crystal; system; theory; remark; result
CH2C(CH2)N on Hf/N-terminated HfN(100); -; RPBE//rev-vdW-DF2; the same calculation in rev-vdW-DF2 missed its lab check; formation energy (against CH4(g), NH3(g) and H2(g)) 3.36 eV
HfO2 (Pbcn, SG 60) with lutetium at 6.25% of cation sites, charge neutrality being kept by oxygen vacancies at 1.56% of oxygen sites; clamped to the polar phase's (001) plane at -2% biaxial strain, in its own lowest orientation, one quasi-random Hf30Lu2O63 cell; r2SCAN+rVV10; not checked against measurements; "shortest edge of the pseudocubic cell 4.929 Å; middle edge of the pseudocubic cell 5.134 Å; longest edge of the pseudocubic cell 5.662 Å"